Calculated properties

Task: estimate the ωB97M(2)//PBE0-D3(BJ) result for the gas-phase reaction cyclo[C(CH2CH3)CH2CH2CH2CH2CH] → cyclo[C(CH2CH3)CH2CH2CH2CHCH] + H (remark: not checked against measurements).
Answer: enthalpy change for the reaction at 298 K 351.5 kJ/mol

Q: What does rev-vdW-DF2 on r2SCAN+rVV10 geometries give for one Hf atom on free-standing monolayer h-BN with a 21.8° tilt boundary of pentagons and heptagons, with B-B bonds (remark: the same calculation in r2SCAN+rVV10 missed its lab check; an electronic state is unsure)?
A: The relative energy of the permeation transition state (reference: isolated atom) is 1.05 eV and the energy relative to an adatom on the pristine sheet at the transition state for passing through is 1.82 eV.

Task: estimate the r2SCAN+rVV10 result for the reaction Si-C + HF → Si-F + H-C of one molecule with one Si-C bond in amorphous SiOCN network in which 11% of the atoms are hydrogen (simulation cell Si₄₀O₄₀N₁₈C₁₀H₁₄) (at one 1.84 Å bond picked for a low transition state, with the attacked Si bonded to 2 O, 1 N and 1 C, and the leaving C to 4 Si at angles of 96°, 103° and 119° to the bond) (remark: barely checked against measurements; the glass is a bond-switching model; other bonds change too; probably about 0.2 eV too low, to judge by coupled cluster on molecules; the highest of 2 saddles; the H passes by way of another atom; a higher saddle may lie on the way).
Answer: energy of the transition state with respect to the separated reactants (free molecule and glass) 0.82 eV and activation energy relative to the molecule's lowest-energy state next to the bond 1.34 eV

Task: estimate the r2SCAN+rVV10 result for one Sc atom on unsupported monolayer h-BN with one missing N atom (adsorbed from below).
Answer: Bader charge of Sc 0.91 e, local magnetic moment on the Sc atom from Hirshfeld partitioning 1.23 Bohr magnetons, total magnetic moment 2 Bohr magnetons and shortest scandium–boron distance 2.30 Å

Task: estimate the binary-encounter-Bethe (BEB) theory on Hartree-Fock orbitals with an ωB97M-V threshold result for gaseous TaOF3 (name: trifluorooxotantalum) (remark: not checked against measurements; Hartree-Fock's electronic state may differ from DFT's).
Answer: σ_ion (total, electron impact, 15 eV) 0.242 Å², σ_ion (total, electron impact, 20 eV) 1.02 Å², σ_ion (total, electron impact, 30 eV) 3.30 Å², σ_ion (total, electron impact, 50 eV) 5.75 Å², σ_ion (total, electron impact, 70 eV) 6.86 Å² and σ_ion (total, electron impact, 100 eV) 7.40 Å²

Q: What does HSE06 ΔSCF on r2SCAN+rVV10 geometries give for a surface O atom (bonded to Si, and to C of the adsorbate; 1.8 Å below the adsorbate-free surface's top heavy atom) beside reacted CoCp(CO)2 (inserted into a surface Si-O bond) on dried a-SiO₂ with strained, exposed Si atoms and 1.4 free OH groups per nm² (coverage = 0.69/nm2) (remark: its lab check passed, but had no case like this; one small patch, and a learned potential made the glass; the surface is metastable, as it has a lower form; other products may be lower)?
A: The binding energy Eb of the oxygen 1s level with respect to the vacuum level of the surface without adsorbates (calibrated to one measured line) is 538.19 eV and the EB(O 1s) − EB(substrate O 1s) is 0.03 eV.

Task: estimate the LDA result for Cr-doped m-ZrO₂ (P21/c), 12.5 cat% Cr, with 3.12% compensating O vacancies (fully relaxed, single Zr₂₈Cr₄O₆₂ SQS) (remark: not checked against measurements).
Answer: ε∞ (mean) 5.62

Task: estimate the LDA on r2SCAN+rVV10 geometries result for a free film of body-centred tetragonal (P42/mnm) AlN (bare, from bulk and surface energies alone) (remark: the same calculation in r2SCAN+rVV10 missed its lab check).
Answer: thickness below which it is more stable than the wurtzite (P63mc) phase (at that phase's density) 2.2 nm

Q: What does r²SCAN give for an O atom (bonded to 3 In and 1 Zn; 3.23 Å from the defect) at an O vacancy (charge 0; the missing O was bonded to 1 In and 3 Zn; nearest metals Zn at 1.5 Å, Zn at 1.6 Å, In at 2.0 Å, Zn at 3.1 Å and Ga at 3.6 Å) in amorphous indium gallium zinc oxide with an atomic ratio of In:Ga:Zn = 2:1:2 (remark: such values missed their lab check; a learned potential made the glass)?
A: The NQCC C_Q for ¹⁷O is -1.71 MHz and the asymmetry parameter of the nuclear quadrupole interaction is 0.46.

Q: What does scalar-relativistic PBE0 give for an isolated system of one neutral technetium atom and one neutral bismuth atom (lowest-lying state found, central collision (b = 0), energy in the centre-of-mass frame) (remark: not checked against measurements)?
A: The minimum interatomic separation R_min in a collision at 300 eV is 1.005 Å, the minimum interatomic separation R_min in a collision at 1000 eV is 0.751 Å and the minimum interatomic separation R_min in a collision at 3000 eV is 0.550 Å.

Q: What does HSE06-D3(BJ) on r2SCAN+rVV10 geometries give for a 5-layer stack of MoS2 in AbA BcB AbA BaB AcA stacking (sites lettered from the bottom, anions in capitals) (remark: not checked against measurements)?
A: The ΔV (top vacuum − bottom vacuum) is -49.9 mV and the out-of-plane dipole moment per unit area P_2D (positive upward) is -0.442 pC/m.

Task: estimate the B2GP-PLYP-D3(BJ)//ωB97X-D3(BJ) result for gaseous V(SH)3 (name: tris(sulfanyl)vanadium) (remark: the singlet is spin-contaminated, so the true gap is probably about twice this).
Answer: electronic energy difference (singlet minus triplet) 0.44 eV

Q: What does r2SCAN on r2SCAN+rVV10 geometries give for a surface Ti atom (bonded to 6 O; 2.3 Å below the surface's top heavy atom) of chlorinated rutile TiO2(110), with 2.6 terminal Cl and 2.6 bridging Cl per nm²?
A: The Ti Bader charge (ground state) is 2.28 e and the Bader charge on Ti in the core-hole state, including the charge of the hole is 2.08 e.

Q: What does r2SCAN+rVV10 give for a 4-atom In cluster on Mo(110) (lowest heaped or upright form)?
A: The shortest In-In internuclear distance in the cluster is 2.89 Å, the min. distance to a surface molybdenum atom is 2.74 Å, the sum of the Bader charges of the cluster atoms is 0.00 e, the μ_spin(cluster), Hirshfeld is 0.0 Bohr magnetons and the cluster–support adhesion energy, E_adh (gas-phase cluster fixed in the adsorbed geometry as reference, positive for binding) is 8.30 eV.

Q: What does transition-state theory on rev-vdW-DF2//r2SCAN+rVV10 give for the reaction SiH2(g) + NH2* → NH(SiH3)* (insertion in a surface bond) at a surface Ga atom on GaN(0001) with co-adsorbed H on surrounding sites (fractional H surface coverage 0.75, Ga-H at a neighbouring site, slab supercell with 1.05 nm² surface area per side) (remark: not checked against measurements; a higher saddle may lie on the way; the surface rearranged as it relaxed)?
A: The log10 of the surface reaction rate constant in s⁻¹, starting from the adsorbed state, at 700 °C is -1.0, the log10 of the surface reaction rate constant in s⁻¹, starting from the adsorbed state, at 900 °C is 1.6 and the log10 of the surface reaction rate constant in s⁻¹, starting from the adsorbed state, at 1100 °C is 3.5.

Q: What does HSE06 give for nitrogen incorporated in place of oxygen in an amorphous oxide of In, Ga and Zn in the atomic ratio 2:2:1 (mean over sites, EF = Ec, versus ½N₂ and ½O₂) (remark: a learned potential made the glass; not checked against measurements, and a related check on crystals missed)?
A: The formation energy in charge state +1 is 5.62 eV and the formation energy in charge state -1 is 3.90 eV.